Crystal, Case, Method, Remark, "Eb (positive if bound) vs. interstitial F 4.1 Å into amorphous HfO2, EF at the valence band maximum of amorphous InGaZn4O7 [eV]", "EB, positive when bound, relative to interstitial F 4.1 Å deep in amorphous HfO2, EF at the centre of the amorphous InGaZn4O7 gap [eV]", "Binding energy of F relative to interstitial F at 4.1 Å into the amorphous HfO2, positive for bound, EF at the a-InGaZn4O7 CBM [eV]"
O vacancy with added F near the amorphous HfO2/amorphous InGaZn4O7 interface, 1.8 Å into the a-HfO2 from interface 1, r²SCAN, one site in one model; the defect moves or rebonds away from this site; a lower structure may be missing; not checked against measurements, -1.00, 0.13, 0.13